DFT results

non-polar Pbcn phase of HfO2 with 3.12% of the cations replaced by Al and 3.12% by V, fully relaxed, single Hf30AlVO64 SQS
functional: DFT (PBEsol)
remark: not checked against measurements
smallest of the three pseudocubic lattice parameters: 4.881 angstrom
intermediate pseudocubic lattice constant: 5.164 angstrom
length of the longest pseudocubic cell edge: 5.686 angstrom

antipolar orthorhombic (Pbca) ZrO2 with Sr on 6.25% of the cation sites and W on 6.25% of the cation sites, stress-free, one quasi-random Zr28Sr2W2O64 cell
functional: r2SCAN meta-GGA
remark: not checked against measurements
smallest of the three pseudocubic lattice parameters: 5.075 angstrom
intermediate pseudocubic lattice constant: 5.126 angstrom
length of the longest pseudocubic cell edge: 5.276 angstrom

antipolar orthorhombic (Pbca) HfO2 with N on 1.56% of the anion sites and H on 1.56% of the anion sites, variable-cell relaxation to zero stress, Hf32O62NH supercell
functional: r2SCAN+rVV10
remark: not checked against measurements
smallest of the three pseudocubic lattice parameters: 4.991 angstrom
intermediate pseudocubic lattice constant: 5.055 angstrom
length of the longest pseudocubic cell edge: 5.218 angstrom

Tm-doped m-HfO2 (P21/c), 6.25 cat% Tm, with 1.56% compensating O vacancies, fully relaxed, single Hf30Tm2O63 SQS
functional: HSE06 hybrid DFT
remark: not checked against measurements
smallest of the three pseudocubic lattice parameters: 5.145 angstrom
intermediate pseudocubic lattice constant: 5.190 angstrom
length of the longest pseudocubic cell edge: 5.313 angstrom

antipolar Pbca phase of ZrO2 with Gd substituted on 12.5% of the cation sites and 3.12% of the O sites vacant for charge compensation, lattice-matched to the polar phase's (001) plane under +2% biaxial strain, own minimum-energy orientation, cation disorder from a single Zr28Gd4O62 SQS
functional: r2SCAN+rVV10
remark: not checked against measurements
smallest of the three pseudocubic lattice parameters: 5.018 angstrom
intermediate pseudocubic lattice constant: 5.212 angstrom
length of the longest pseudocubic cell edge: 5.399 angstrom

polar orthorhombic (Pca21) ZrO2, clamped to the polar phase's (011) plane at -3% biaxial strain, in its own lowest orientation
functional: r2SCAN meta-GGA
remark: not checked against measurements
smallest of the three pseudocubic lattice parameters: 5.085 angstrom
intermediate pseudocubic lattice constant: 5.086 angstrom
length of the longest pseudocubic cell edge: 5.127 angstrom

Tb-doped m-Hf0.5Zr0.5O2 (P21/c), 18.8 cat% Tb, with 4.69% compensating O vacancies, fully relaxed, single Hf13Zr13Tb6O61 SQS
functional: HSE06 hybrid DFT
remark: not checked against measurements
smallest of the three pseudocubic lattice parameters: 5.215 angstrom
intermediate pseudocubic lattice constant: 5.226 angstrom
length of the longest pseudocubic cell edge: 5.355 angstrom

antipolar Pbca phase of ZrO2 with Al substituted on 12.5% of the cation sites and 3.12% of the O sites vacant for charge compensation, lattice-matched to the polar phase's (111) plane under 0% biaxial strain, own minimum-energy orientation, cation disorder from a single Zr28Al4O62 SQS
functional: r2SCAN+rVV10
remark: not checked against measurements
smallest of the three pseudocubic lattice parameters: 5.006 angstrom
intermediate pseudocubic lattice constant: 5.070 angstrom
length of the longest pseudocubic cell edge: 5.190 angstrom